| Formula | System | Functional | d_min(Ti-Ti) in the cluster [Å] | Shortest bond length to surface S [Å] | net Bader charge of the cluster [e] | Σm_Hirshfeld over the cluster atoms (spin only) [μB] | Adhesion energy of the cluster to the support, without cluster relaxation energy (positive = attractive) [eV] |
|---|---|---|---|---|---|---|---|
| adsorbed Ti3 cluster on the basal plane of monolayer 1T-HfS2 | most stable horizontal arrangement | r²SCAN+rVV10 | 3.20 | 2.31 | 3.31 | 2.7 | 9.63 |